Computed values

Task: estimate the DFT (r2SCAN) result for Ca5Ge2Si (space group I4/mcm).
Answer: reflectance (450 nm) 52 %, reflectance (550 nm) 50 %, reflectance (633 nm) 40 % and reflectance (650 nm) 40 %

Task: estimate the hybrid DFT (HSE06) result for LiAgAl2Te4 (space group I-4).
Answer: computed least direct gap 2.79 eV, computed band gap with spin-orbit coupling 2.55 eV and computed least direct gap with spin-orbit coupling 2.55 eV

Task: estimate the r2SCAN+rVV10 result for CsBiBe2Cl8 (space group R-3).
Answer: volume 25.6 Å³ per atom

Task: estimate the DFT (r2SCAN) result for CaMnB4 (space group Cmmm).
Answer: states at the Fermi level per eV per atom of its element (Ca 3d) 0.097, states at the Fermi level per eV per atom of its element (Mn 3d) 0.42 and states at the Fermi level per eV per atom of its element (B 2p) 0.043

Q: What does r2SCAN+rVV10 shifted to the HSE06 gap give for Sr2BiInTe5 (space group Cmc21)?
A: The computed onset above band gap is 0.32 eV, the onset of direct absorption at 10 per μm is 2.14 eV, the direct absorption at 589 nm is 8.5 per μm and the efficiency of an ideal solar cell 0.5 μm thick by direct absorption is 23.9 %.

Task: estimate the DFT (r2SCAN) result for Zn16Al13 (space group I-43m).
Answer: reflectance (450 nm) 89 %, reflectance (550 nm) 89 %, reflectance (633 nm) 88 % and reflectance (650 nm) 88 %

Q: What does DFT (r2SCAN) give for Sr5V3O12Cl (space group P63/m)?
A: The bulk over shear modulus is 1.92, the longitudinal sound speed is 5.06 km/s, the transverse sound speed is 2.81 km/s, the mean sound speed is 3.13 km/s, the Debye temperature is 372 K and the minimum lattice thermal conductivity is 0.95 W/(m K).

Q: What does DFT (r2SCAN) give for NbVCP (space group P-6m2)?
A: The mean Bader basin volume (Nb) is 11.8 Å³, the mean Bader basin volume (V) is 8.5 Å³, the mean Bader basin volume (C) is 11.4 Å³ and the mean Bader basin volume (P) is 17.7 Å³.

Q: What does DFT (r2SCAN) give for Rh3Pt3Sn2 (space group Pmmm)?
A: The colour CIELAB (L*) is 84, the colour CIELAB (a*) is 0.00, the colour CIELAB (b*) is 3 and the colour CIELAB (C*) is 3.

Task: estimate the r2SCAN+rVV10 result for Ca3LaTe4 (space group Cmmm).
Answer: states at the Fermi level 0.29 per eV per atom

Task: estimate the DFT (r2SCAN) result for Mg3Cu4 (space group I4/mmm).
Answer: width of hyperbolic range 0.00 eV and mean interband ε2 from 800 to 2500 nm 24

Q: What does r2SCAN+rVV10 shifted to the HSE06 gap give for K2Au2USe4 (space group C2/m)?
A: The refractive index at 589 nm (nearly perpendicular to the ab plane) is 2.72, the refractive index at 589 nm (along b) is 3.07 and the refractive index at 589 nm (at 6° from a) is 3.29.